Formula  Method  Remark  E$_b$ of the adatom relative to the free atom (negative = bound) [eV]
one adsorbed H atom on an Pt(100) substrate  GGA-PBEsol  not checked against measurements  -3.172
one adsorbed Zr atom on an Ta(100) substrate  GGA-PBEsol  the same calculation in r2SCAN+rVV10 missed its lab check on metal adatoms; functionals disagree on its spin  -6.323
a single Re adatom on bare TaC(100)  RPBE  the same calculation in r2SCAN+rVV10 missed its lab check on metal adatoms; functionals disagree on its spin  -3.586
single W adatom on Zr-substituted Cu(111) (Zr in 1/4 of the top layer)  r2SCAN+rVV10  this method missed its lab check on metal adatoms; the adatom is metastable, as it's lower once it enters or rearranges the surface; the added element's arrangement is assumed  -4.342
a single Ti adatom on Au(111)  RPBE  the same calculation in r2SCAN+rVV10 missed its lab check on metal adatoms; the adatom is metastable, as it's lower once it enters or rearranges the surface  -3.299
single W adatom on Cu-substituted Al(111) (Cu in 1/4 of the top layer)  GGA-PBEsol  the same calculation in r2SCAN+rVV10 missed its lab check on metal adatoms; a lower site may have been missed; the adatom is metastable, as it's lower once it enters or rearranges the surface; the added element's arrangement is assumed  -4.035
one adsorbed Cr atom on an Ru(0001) substrate  r2SCAN+rVV10  this method missed its lab check on metal adatoms; functionals disagree on its spin  -3.201
single platinum adatom on rhodium (111) subjected to 1.5% in-plane biaxial compression  RPBE  the same calculation in r2SCAN+rVV10 missed its lab check on metal adatoms  -4.041